Compound  Space group  Case  Method  Result
Pb$_3$SnSe$_4$  P4/mmm  (110)-oriented surface, 15.1 Å film  GGA-PBEsol  CBM depth below vacuum 3.91 eV
VPt$_3$Zn$_2$  -  thin film exposing the (110) face, about 8 Å thick ({110} on the underlying tetragonal axes), with Au for the outermost Pt  r2SCAN meta-GGA  magnetic moment per atom 0.38 μB/atom
CaLaPTe  R3m  (11-20)-oriented surface, 10.8 Å film  HSE12  CBM depth below vacuum 2.82 eV
LaPd$_4$Ge$_2$  P4$_2$/mnm  (001)-oriented surface, 7.9 Å film  GGA-PBEsol  E$_{vac}$ − E$_F$ 4.11 eV